DFT results

With transition-state theory on HSE06-D3(BJ)//r2SCAN+rVV10, we obtain for the reaction Si2H6(g) → SiH3* + SiH3* (dissociative adsorption) at the two atoms of one dimer (bare Si and bare Si) on otherwise H-covered Si(001)-2×1, with one Ga atom in the nearest like top site that isn't bonded to the site (no H on Ga, 2.36 nm² cell) (remark: r2SCAN+rVV10 missed its lab check on barriers) a log10 of the reaction rate per free site in s⁻¹ from the gas at 1 Torr and 400 °C of 2.5, a log10 of the reaction rate per free site in s⁻¹ from the gas at 1 Torr and 600 °C of 2.4, a log10 of the reaction rate per free site in s⁻¹ from the gas at 1 Torr and 800 °C of 2.4, a log10 of the reaction rate per free site in s⁻¹ from the gas at 1 Torr and 1000 °C of 2.4, a log10 of the rate constant in s⁻¹ from the adsorbed state at 400 °C of 7.4 and a log10 of the rate constant in s⁻¹ from the adsorbed state at 600 °C of 8.5.
Calculations on the etch step (*Si)3SiH + HCl(g) → (*Si)3SiCl + H2(g) (HCl replacing H) on Si(111), with one H on each top Si atom (1.15 nm² cell) with transition-state theory on r2SCAN+rVV10 (remark: this method missed its lab check on barriers) yield a log10 of the reaction rate per free site (s⁻¹) from the gas at 1 Torr and 25 °C of -17.1, a log10 of the reaction rate per free site (s⁻¹) from the gas at 1 Torr and 250 °C of -8.4, a log10 of the reaction rate per free site (s⁻¹) from the gas at 1 Torr and 600 °C of -3.6 and a log10 of the rate constant (s⁻¹) from the adsorbed state at 25 °C of -9.8.
With transition-state theory on r2SCAN+rVV10, we obtain for the etch step (*O)3Si(OH) + HCl(g) → (*O)2SiCl(OH) + *OH (HCl breaking the Si-O back bond) on silanol-terminated alpha-cristobalite SiO2 (101) surface, 4.9 OH nm⁻², all single silanols (1.63 nm² cell) (remark: this method missed its lab check on barriers) a log10 of the reaction rate per free site (s⁻¹) from the gas at 1 Torr and 25 °C of -15.7, a log10 of the reaction rate per free site (s⁻¹) from the gas at 1 Torr and 250 °C of -8.2, a log10 of the reaction rate per free site (s⁻¹) from the gas at 1 Torr and 600 °C of -4.1, a log10 of the rate constant (s⁻¹) from the adsorbed state at 25 °C of -12.2, a log10 of the rate constant (s⁻¹) from the adsorbed state at 250 °C of -1.8 and a log10 of the rate constant (s⁻¹) from the adsorbed state at 600 °C of 3.7.
With transition-state theory on rev-vdW-DF2//r2SCAN+rVV10, we obtain for the etch step CH2F2(g) → CH2F (on 1 Hf and 1 O) + F (on 2 Hf) (CH2F2 breaking its C-F bond) on uncovered monoclinic HfO2 (001) (1.06 nm² cell) (remark: not checked against measurements; the surface is metastable, as it has a lower form) a log10 of the reaction rate per free site (s⁻¹) from the gas at 1 Torr and 25 °C of -4.9, a log10 of the reaction rate per free site (s⁻¹) from the gas at 1 Torr and 250 °C of -2.2, a log10 of the reaction rate per free site (s⁻¹) from the gas at 1 Torr and 600 °C of -0.5, a log10 of the rate constant (s⁻¹) from the adsorbed state at 25 °C of -3.1, a log10 of the rate constant (s⁻¹) from the adsorbed state at 250 °C of 3.5 and a log10 of the rate constant (s⁻¹) from the adsorbed state at 600 °C of 7.1.
Calculations on the reaction GeH4(g) → GeH3* + H* (dissociative adsorption) at two neighbouring atoms of a step's edge (bare Si and bare Si) on stepped (000-1) surface of 4H-SiC (bilayer step height), all other surface sites capped by H (2.62 nm² cell) with transition-state theory on r2SCAN+rVV10 (remark: this method missed its lab check on barriers; a barrierless path may exist; a spin crossing wasn't calculated; a structure isn't fully relaxed; its electronic state is in doubt) yield a log10 of the reaction rate per free site in s⁻¹ from the gas at 1 Torr and 1100 °C of 3.8, a log10 of the reaction rate per free site in s⁻¹ from the gas at 1 Torr and 1350 °C of 3.9 and a log10 of the reaction rate per free site in s⁻¹ from the gas at 1 Torr and 1600 °C of 3.9.
With transition-state theory on RPBE//r2SCAN+rVV10, we obtain for the etch step (*Ge)2(*SiH)GeH + HF(g) → (*Ge)(*SiH)GeHF + *GeH (HF breaking the Ge-Ge back bond) on H-terminated Si0.5Ge0.5(100)-(2×1) surface with one H per dimer atom (1.22 nm² cell) (remark: r2SCAN+rVV10 missed its lab check on barriers; one random arrangement of the alloy) a log10 of the reaction rate per free site (s⁻¹) from the gas at 1 Torr and 25 °C of -24.2, a log10 of the reaction rate per free site (s⁻¹) from the gas at 1 Torr and 250 °C of -12.4 and a log10 of the reaction rate per free site (s⁻¹) from the gas at 1 Torr and 600 °C of -6.1.
Calculations on the reaction N-H* + InMe3 → N-InMe2* + CH4 (first ligand exchange) on beta-Si3N4 (0001) surface, 6.0 NH2/nm² + 6.0 NH/nm² (1.50 nm² cell) with transition-state theory on ωB97M-V//r2SCAN+rVV10 with a CCSD(T) cluster correction (remark: r2SCAN+rVV10 missed its lab check on barriers) yield a log10 of the reaction rate per free site in s⁻¹ from the gas at 1 Torr and 200 °C of -4.8, a log10 of the reaction rate per free site in s⁻¹ from the gas at 1 Torr and 300 °C of -4.0, a log10 of the reaction rate per free site in s⁻¹ from the gas at 1 Torr and 400 °C of -3.5, a log10 of the rate constant in s⁻¹ from the adsorbed state at 100 °C of -6.2, a log10 of the rate constant in s⁻¹ from the adsorbed state at 200 °C of -2.2 and a log10 of the rate constant in s⁻¹ from the adsorbed state at 300 °C of 0.4.
Calculations on the ligand transfer F* + SiCl4 → Cl* + SiFCl3, which hands Cl to a top Al atom (originally bonded to 5 F) on AlF3 in amorphous form (1.39 nm² cell) with transition-state theory on ωB97M-V//r2SCAN+rVV10 (remark: r2SCAN+rVV10 missed its lab check on barriers; a higher saddle may lie on the way; one site of one small amorphous model; the barrier may be largely the molecule's release from another site) yield a log10 of the reaction rate per free site (s⁻¹) from the gas at 1 Torr and 150 °C of -4.8, a log10 of the reaction rate per free site (s⁻¹) from the gas at 1 Torr and 250 °C of -3.8, a log10 of the reaction rate per free site (s⁻¹) from the gas at 1 Torr and 350 °C of -3.1, a log10 of the rate constant (s⁻¹) from the adsorbed state at 150 °C of -1.3, a log10 of the rate constant (s⁻¹) from the adsorbed state at 250 °C of 1.1 and a log10 of the rate constant (s⁻¹) from the adsorbed state at 350 °C of 2.8.
With transition-state theory on r2SCAN+rVV10, we obtain for the reaction SiH2Cl2(g) → SiHCl2* + H* (dissociative adsorption) at neighbouring atoms of two dimers in one row (bare Ge and bare Ge) on clean Ge(001)-2×1 (2.56 nm² cell) (remark: this method missed its lab check on barriers) a log10 of the reaction rate per free site in s⁻¹ from the gas at 1 Torr and 300 °C of 1.0, a log10 of the reaction rate per free site in s⁻¹ from the gas at 1 Torr and 400 °C of 1.0, a log10 of the reaction rate per free site in s⁻¹ from the gas at 1 Torr and 500 °C of 1.1, a log10 of the rate constant in s⁻¹ from the adsorbed state at 300 °C of 8.0, a log10 of the rate constant in s⁻¹ from the adsorbed state at 400 °C of 8.6 and a log10 of the rate constant in s⁻¹ from the adsorbed state at 500 °C of 9.1.